Calculated properties

hybrid DFT (HSE06) run on PdZnZr4 (P4/mmm) finished: C33 = 127.2 GPa, C44 = 72.48 GPa, Poisson's ratio from the Hill-averaged bulk and shear moduli = 0.305, aggregate compressional wave velocity VP = 4.963 km/s, polycrystalline transverse sound velocity = 2.630 km/s, ΘD (elastic) = 321.2 K
DFT (PBEsol) run on HfTi2C3 (P3m1) finished: C33 = 490.8 GPa, C44 = 139.7 GPa, Poisson's ratio from the Hill-averaged bulk and shear moduli = 0.330
BEEF-vdW run on BaHfO8V2 (P-3m1) finished: C33 = 86.11 GPa, C44 = 29.33 GPa, Poisson's ratio from the Hill-averaged bulk and shear moduli = 0.298, aggregate compressional wave velocity VP = 4.872 km/s, polycrystalline transverse sound velocity = 2.613 km/s, ΘD (elastic) = 336.4 K
DFT (PBEsol) run on AgGe2PtSr (I-4m2) finished: C33 = 131.8 GPa, C44 = 38.24 GPa, Poisson's ratio from the Hill-averaged bulk and shear moduli = 0.326, aggregate compressional wave velocity VP = 3.851 km/s, polycrystalline transverse sound velocity = 1.958 km/s, ΘD (elastic) = 240.2 K